Computed values

* bare Ir(111) slab, C atom (bonded to 3 H and N; C-N 1.44 Å) of intact adsorbed Al(NMe2)3, surface coverage 0.98 nm⁻²: r2SCAN ΔSCF on r2SCAN+rVV10 geometries (remark: its lab check passed, but had no case like this) C 1s binding energy (referenced to the Fermi level, calibrated to one measured line) 284.66 eV
* wurtzite-type Al0.67Sc0.33N(0001) capacitor with Ti-terminated TiN(111) electrodes at zero bias, 8 cation planes thick, ordered alloy with zigzag chains of the rarer cation, rock-salt TiN strained to fit the film, single domain, with 1/3 F added for each outermost cation at its top interface, polarized away from the top interface: PBEsol on r2SCAN+rVV10 geometries (remark: not checked against measurements; the electrode is strained by up to 5.6%; an interface reacted; a band edge is near the Fermi level in r2SCAN+rVV10, so carriers may spill into the film) Φn(top interface) − Φn(stoichiometric top interface) -0.47 eV
* the reaction CH3CCHC(CH3)O* → CH3C(O)CHCCH2* + H* on Al/Ru-terminated RuAl(110): RPBE//rev-vdW-DF2 reaction barrier measured from the adsorbed reactant 0.30 eV
* gaseous Mo(CO), name: carbonylmolybdenum: CCSD(T)//ωB97X-D3(BJ) (remark: a ground state's spin is unsure) electron affinity (adiabatic) 1.03 eV
* bare θ-TaN(0001), Ta termination, ordered monolayer of the phosphonic acid C4H11O3P (R-PO(OH)2 → RPO3H* + ½ H2, R = butyl), coverage 3.84 molecules nm⁻², 2 per surface cell: rev-vdW-DF2 (remark: not checked against measurements; the uncoated surface has a lower, rebuilt form; a head's P has sunk onto the metal, so it's no plain phosphonate; a proton has passed between the heads, so the equation gives their average form) energy of reaction per attached molecule starting from the unfunctionalised substrate and the gas (negative if downhill) -3.60 eV, monolayer formation energy per unit area from the uncoated surface and the gas (negative if favourable) -13.8 eV/nm²
* orthorhombic HfO2 [Pca2_1], Hf-site Y neighboring Hf-site Y (YHf–YHf), charge -1, spin 1/2, about C1 symmetry, nucleus: Y with 7 O at 2.19 to 2.33 Å, part of the defect, 3.86 Å from the atom with the most spin: HSE06 (remark: this charge is never the stable one; the electron may be partly the host's own) Voronoi spin population of the atom -0.001 electrons, atomic d spin population ρd (PAW sphere) -0.001 electrons
* amorphous In-Ga-Zn oxide (In:Ga:Zn = 1:3:6), O atom (bonded to 2 In, 1 Ga and 1 Zn; 2.96 Å from the defect) at an O vacancy holding one H (charge +1; as H on metal; the missing O was bonded to 3 In and 1 Zn; nearest metals In at 2.2 Å, In at 2.5 Å, Zn at 2.5 Å, In at 2.5 Å and In at 3.0 Å): LAK on r2SCAN geometries (remark: such values missed their lab check; a learned potential made the glass) C_Q(¹⁷O) 1.82 MHz
* trigonal Cu2Al3 [P-3m1], freestanding 0.43 nm thick membrane with (10-10) surface orientation, made, 4 atomic layers, Al-terminated on both sides, T = 300 K, transport along [1-210]: PBEsol on rescaled r2SCAN geometries (remark: not checked against measurements) ballistic conductance per unit width G/W 6.82 G₀/nm, ballistic electrical conductance divided by cross-section area 1.24 ×10¹⁵ S/m², ballistic conductance per area normalized to the bulk value 2.14, conductivity relative to bulk at the same constant relaxation time 2.39
* decomposition of *RhCl(CO)2 to *RhCl(CO) and *CO on NH-modified Rh(211) (NH coverage 7.5 nm⁻²), A = 1.07 nm²: optB88-vdW//rev-vdW-DF2 (remark: the same calculation in rev-vdW-DF2 missed its lab check on clean surfaces' barriers; the layer rearranges into a higher form than its reference, and a lower one may exist; an adsorbed state may be short-lived) reaction barrier measured from the adsorbed reactant 0.21 eV
* non-crystalline In-Ga oxide of metal composition In:Ga = 2:1, In atom (bonded to 5 O; 2.91 Å from the defect) at interstitial H (charge -1; as H on metal; nearest metals Ga at 1.7 Å, In at 1.9 Å, In at 2.9 Å, In at 3.2 Å and Ga at 3.6 Å): r2SCAN (remark: such values missed their lab check, which had only other elements; a learned potential made the glass; usually not the lowest form at this charge) indium-115 quadrupolar coupling C_Q 155 MHz, quadrupolar asymmetry parameter ηQ 0.70
* a-Ga2O3, Ga atom (bonded to 4 O; 3.80 Å from the defect) at interstitial H (charge -1; as a hydroxyl; nearest metals Ga at 2.5 Å, Ga at 2.5 Å, Ga at 2.7 Å, Ga at 3.2 Å and Ga at 3.2 Å): HSE06 on r2SCAN geometries (remark: such values missed their lab check; a learned potential made the glass; metals trap two of the electrons) gallium-71 quadrupolar coupling C_Q 16.9 MHz
* non-crystalline In-Zn oxide of metal composition In:Zn = 2:1, H atom (neighbours In at 1.87 Å (which has 5 O), In at 1.94 Å (5 O); nearest O at 2.45 and 2.67 Å) at an O vacancy holding two H (charge +2; as one H on metal and a hydroxyl; the missing O was bonded to 4 In; nearest metals In at 1.9 Å, In at 2.0 Å, In at 2.4 Å, In at 2.6 Å and In at 3.3 Å): HSE06 on r2SCAN geometries (remark: such values missed their lab check, which had only other elements; a learned potential made the glass; includes a lasting rearrangement of the glass) ²H C_Q 0.063 MHz, quadrupolar asymmetry parameter ηQ 0.14
* wurtzite AlN, Al-site Li neighboring Al-site Zn (LiAl–ZnAl), charge -1, spin 1, about Cs symmetry, nucleus: N with 3 Al at 1.83 to 1.85 Å and 1 Li at 1.93 Å, 3.41 Å from the atom with the most spin, mean of 2 alike: HSE06 ¹⁴N HFC principal value Aii (lowest in magnitude) 0.61 MHz, ¹⁴N principal hyperfine coupling constant (middle by magnitude) 1.39 MHz, largest-magnitude principal value of the ¹⁴N hyperfine tensor 4.30 MHz, core contribution to A_iso(¹⁴N) -1.36 MHz
* F impurity at the bcc-W Σ19(116)[1-10] STGB, solute coverage of one atom per 0.62 nm²: r2SCAN (remark: not checked against measurements; the host has moments that may be an artifact) E_seg^FS (substitutional site in bulk W → most stable site on either fracture surface, negative = bound) -7.25 eV
* cubic Zn4SeS3 [P-43m], F interstitial (F(i)), ordered phase of the alloy: HSE06 shortest F–Zn separation, defect charge +1 1.97 Å
* amorphous SiO2 with 1.4 free OH per nm², etch step (*O)3Si(OH) + H2O(g) → (*O)2Si(OH)2 + *OH (H2O breaking the Si-O back bond, with a neighbouring group of the surface as the proton's relay), at the Si that starts bonded to O at 1.62, O at 1.64, O at 1.64 and O at 1.66 Å, whose 1.64 Å bond breaks, 1.45 nm² cell: HSE06-D3(BJ)//r2SCAN+rVV10 with a ωB97M-V cluster correction (remark: not checked against measurements; one patch of a glass that a learned potential made; one site of one small amorphous model; other bonds change too; the surface is metastable, as it has a lower form) energy of reaction (infinitely separated reactants to product) -0.98 eV
* H2 adsorbed on (100)-oriented, Co/Si-terminated CoSi after prior adsorption of 17.9 H atoms per nm², A = 1.17 nm²: optB88-vdW//rev-vdW-DF2 (remark: the same calculation in rev-vdW-DF2 missed its lab check on clean surfaces; it binds differently on the clean surface) ΔΔE_ads vs. clean surface (positive = weaker binding) 0.50 eV
* N dopant at the O site of amorphous In-Ga-O with cation ratio In:Ga = 1:5, EF at the CBM, chemical potentials referenced to ½N2 and ½O2: HSE06 (remark: a learned potential made the glass; not checked against measurements, and a related check on crystals missed) standard deviation of the defect formation energy across sites (q = +1) 0.57 eV, standard deviation of the defect formation energy across sites (q = -1) 0.41 eV
* gas-phase ligand-exchange reaction TaH3I2 + SiH4 → TaH4I + SiH3I: PBE0-D3(BJ)//ωB97X-D3(BJ) (remark: not checked against measurements; the saddle lies below the separated products) singlet TS enthalpy relative to isolated reactants (T = 298 K) 34.0 kJ mol⁻¹
* TaF5 on CH3-covered, Si-terminated TaSi2(10-12) (CH3 coverage 6.5 nm⁻²), A = 1.53 nm²: r2SCAN+rVV10//rev-vdW-DF2 (remark: the same calculation in rev-vdW-DF2 missed its lab check on clean surfaces; the surface itself rearranges) ΔE_ads (negative for stable adsorption) -0.66 eV
* the gas-phase ligand exchange HfI4 + TiCl4 → HfClI3 + TiCl3I: ωB97X-D3(BJ) ΔSr(T = 298 K, P = 1 bar) 27.2 J/(mol K), ΣZPE(products) − ΣZPE(reactants) -0.1 kJ mol⁻¹
* amorphous phase of In-Ga-Zn-O with 4:2:3 cation stoichiometry, O atom (bonded to 3 In; 2.72 Å from the defect) at interstitial H (charge -1; as a hydroxyl; nearest metals Zn at 2.4 Å, In at 2.7 Å, In at 2.8 Å, In at 2.8 Å and Ga at 3.4 Å): r2SCAN (remark: not checked against measurements; a learned potential made the glass; it may ionize in a larger cell; metals trap two of the electrons, and in HSE06 such forms are almost never as stable as charge +1; includes a lasting rearrangement of the glass; without the cell's charged background, about 0.2 eV higher per unit of positive charge; with the core hole its sign may differ) O 1s binding energy shift in the initial-state approximation, relative to the O mean in the pristine film -0.02 eV, ΔEB(O 1s, initial state) with respect to the same site in the defect-free cell 0.03 eV
* hydroxylated anatase TiO2(001), with 4.7 terminal OH per nm², B atom (bonded to 3 F, and to O of the surface) of intact adsorbed BF3, coverage 0.78 per nm²: r2SCAN ΔSCF on r2SCAN+rVV10 geometries (remark: not checked against measurements; the real surface's full reconstruction is left out) B 1s BE shift from B with 3 bonded F neighbors in BF3 vapor -3.67 eV, initial-state contribution to the B 1s core-level shift relative to B bonded to 3 F in gas-phase BF3 -1.27 eV, screening contribution to the B 1s binding energy shift with respect to B bound to 3 F atoms in gaseous BF3 -2.40 eV
* aqueous [Hg(SO4)(OH)(H2O)2]⁻ ion, seesaw, singlet, ligand bound by 1 sulfuryl O; ligand, in any protonation state: sulfate: ωB97M-V/SMD//B3LYP-D4 with 12 explicit outer waters combined IAO charge of all outer-sphere H2O molecules -0.20 e